[HISS] HfSiO4 [I41/amd], P on Si's site, net spin 1 μB at charge 0 and 0 μB at charge -1 (remark: one charge is never the lowest (negative U); it has rearranged away from the named sites; this method missed its lab check): acceptor ionization energy (0/-) = 5.55 eV, (0/-) CTL below the CBM = 2.66 eV
[HSE06 on r2SCAN+rVV10 geometries] wurtzite Al0.75Sc0.25N with Lu on 2.08% of the cation sites, stress-free, one quasi-random Al35Sc12LuN48 cell, uniform polarization reversal through the layered hexagonal structure (remark: not checked against measurements): ferroelectric switching barrier = 117.2 meV per formula unit
[ωB97M-V/SMD//B3LYP-D4] Si–F bond cleavage in Si(OH)2F-F by OH⁻ in aqueous solution, 3 further explicit waters, etchant at 1 mol/L, associative path (remark: this method missed its lab check): ΔG(separated reactants → reactant complex) at 25 °C = -36.0 kJ mol⁻¹, Gibbs energy of activation for TS1 measured from the separated reactants (Si-O formation and H transfer, 25 °C) = 18.1 kJ mol⁻¹, ΔG(INT) vs. separated reactants (adduct, 25 °C) = -57.9 kJ mol⁻¹, Gibbs energy of the Si–F cleavage transition state (TS2) at 25 °C measured from the reactants at infinite separation = -37.3 kJ mol⁻¹, Gibbs energy ΔG of the post-reactive complex relative to the reactants at infinite separation (25 °C) = -51.6 kJ mol⁻¹
[rev-vdW-DF2] a parallel bilayer of WSe2 sliding from AbA BcB to AbA CaC stacking, sites lettered from the bottom, anions in capitals (remark: not checked against measurements; sensitive to the choice of valence shells): energy per unit area required to separate the layers = 22.26 meV Å⁻², potential energy barrier for sliding one layer over the other = 16.40 meV per unit cell, area-normalised energy barrier to interlayer sliding = 1.741 meV Å⁻², maximum interlayer shear stress = 463 MPa